Calculated properties

At the r²SCAN level, the point defect Cu_{Ni} (site 1 of 2) in CoNi3Si8 (Cmmm) (1/6 substitution) shows an energy of substitution of 2.12 eV. According to MACE-MPA-0 (machine-learned potential), Ta substituting for V (6-fold site) in V3B2 (P4/mbm) (1 in 18) has an energy of substitution of 0.26 eV. At the MACE-MPA-0+D3(BJ) (machine-learned potential) level, the point defect Fe_{Ga} (site 1 of 3) in ordered Ga0.75Al0.25As (Pm) (1/12 substitution) shows an energy of substitution of 1.57 eV. According to PET-OMat-S (machine-learned potential), the point defect As_{Ge} in ordered Si1.5Ge0.5C (P3m1) (1/4 substitution) has an energy of substitution of 1.09 eV. According to PBEsol, the point defect Hf_{Ti} (15-fold site) in Nb3Si6Ti7 (P-62m) (1/14 substitution) has an energy of substitution of -0.17 eV. According to PET-OMat-S+D3(BJ) (machine-learned potential), the point defect Hf_{Y} in LuO3Y (P3m1) (1/6 substitution) has an energy of substitution of 1.08 eV. At the PBEsol level, the point defect Se_{Te} in rock-salt tin telluride (1/16 substitution) shows an energy of substitution of -0.19 eV. At the SevenNet-l3i5+D3(BJ) (machine-learned potential) level, the point defect F_{O} (next to 2 Zn) in O4Sn3Zn (Pmm2) (1/16 substitution) shows an energy of substitution of -0.55 eV. At the MACE-MPA-0 (machine-learned potential) level, the point defect Sb_{S} (next to 1 Cd and 3 Zn) in Cd3S3Se2Zn2 (Cm) (1/9 substitution) shows an energy of substitution of 2.01 eV. At the PBE level, Au substituting for Pd in ZrTi2PdSi4 (Pm) (1 in 4) shows an energy of substitution of 1.37 eV. At the PBEsol level, S substituting for O (4-fold site) in HgZnO2 (P3m1) (1 in 18) shows an energy of substitution of 0.82 eV. At the SCAN level, the point defect Sn_{Sb} in cubic pyrochlore silver antimonate (1/8 substitution) (remark: doubtful: it includes the strain energy of another functional's geometry) shows an energy of substitution of 0.79 eV. According to revTPSS, the point defect In_{Pb} in PbSi (P63mc) (1/18 substitution) (remark: doubtful: it includes the strain energy of another functional's geometry) has an energy of substitution of -0.43 eV. According to PBEsol, the point defect Ta_{Zr} in AlPbRh4Zr2 (R-3m) (1/8 substitution) has an energy of substitution of 1.00 eV. At the PBE level, the point defect Al_{Si} (next to 2 Ge, 3 Si and 5 W) in Ge2Si4W3 (C2/m) (1/12 substitution) shows an energy of substitution of 0.02 eV. According to optB88-vdW, the point defect N_{Se} (site 4 of 4) in Hf2S2Se4Zr (Cm) (1/12 substitution) (remark: doubtful: it includes the strain energy of another functional's geometry) has an energy of substitution of 0.23 eV.